With LDA, we obtain for the (0001) surface of Pt8Ag in P-31m (6.8 Å film) a density of states within about 0.2 eV of the Fermi energy of 2.235 states/eV per atom.

Calculations on an I-for-Te substitution (I(Te)) in AgAl3As2Te2 in P-4m2 (1 in 8) with HSE yield a computed largest E_g near the Fermi energy of 1.411 eV and a computed occupied-unoccupied gap of 0.000 eV.

Calculations on an Al-for-Mg substitution (Al(Mg)) in Mg3La4 in Cmmm (1 in 12) with LDA yield a density of states within about 0.4 eV of the Fermi energy of 1.307 states/eV per atom.

Calculations on the (010) NdY3S6 surface in P21/m (5.9 Å film) with GGA-PBEsol yield a magnetization M of 0.30 μ_B/atom.

Calculations on a neutral Cd vacancy (V(Cd)) (site 1 of 4) in Cd4Zn2S5Te in Cm (24-atom cell) with HSE (remark: doubtful: the moment doesn't fit the electron count, so bands are partly filled on this k-mesh) yield a computed largest E_g near the Fermi energy of 1.737 eV, a computed occupied-unoccupied gap of 0.000 eV, a total spin moment per cell of 0.983 μ_B and a maximum site-projected spin moment of 0.250 μ_B.

With GGA-PBEsol, we obtain for Zr4Ru7Ge6 in Im-3m a density of states within about 0.4 eV of the Fermi energy of 0.590 states/eV per atom.

Calculations on Ti substituting for Nb in KSrNb2O6F in Immm (1 in 8) with GGA-PBEsol (remark: doubtful) yield a total spin moment per cell of 0.298 μ_B and a maximum site-projected spin moment of 0.033 μ_B.

Calculations on CrPd5Au6 in Immm with GGA-PBEsol (remark: not the ground state) yield a formation energy per atom of -0.06 eV/atom.

With HSE, we obtain for PdPtGe in P4/nmm a density of states within about 0.4 eV of the Fermi energy of 0.141 states/eV per atom.

With HISS, we obtain for a (111)-oriented film of ceric oxide (about 9 Å thick, with Se for the outermost O) an IP of 7.69 eV.

With DD-r2SCANH, we obtain for a neutral Sr vacancy (V(Sr)) in SrInP in P3m1 (27-atom cell) (remark: doubtful) a total spin moment per cell of 2 μ_B.

Calculations on the (11-20) NaSmSe2 surface in R-3m (4.2 Å film) with GGA-PBEsol yield a nearest-neighbor distance averaged over all atoms of 2.775 Å, an extent of the slab's atomic coordinates along the surface normal of 2.242 Å and a minimum nearest-neighbour distance of 2.748 Å.